First-principles data

- B4TaW3 in Imm2, #44: r2SCAN net magnetic moment 0.0 μB per atom